First-principles data

- pristine AlN(10-10) after adsorption of 1.1 HF/nm², 0.93 nm² surface cell: r2SCAN+rVV10 (remark: from a provisional projection) back-bond strength as mean ICOHP before modification, Al–N bonds that stay intact at surface Al bonding to 1 added F -6.41 eV, post-modification mean ICOHP of surviving back bonds to N at surface Al bonded to 1 added F -5.32 eV
- initially bare cubic TaN(100), after adsorbing 15.6 O per nm², 0.77 nm² cell: r2SCAN+rVV10 (remark: a rebuilt layer, which a real surface needn't reach; from a provisional projection; r2SCAN+rVV10's magnetism here may be an artefact; the slab may be too thin; the starting surface has a lower form) back-bond strength as mean ICOHP before modification, Ta–N bonds that stay intact at surface Ta bonding to 3 added O -3.92 eV, post-modification mean ICOHP of surviving back bonds to N at surface Ta bonded to 3 added O -3.63 eV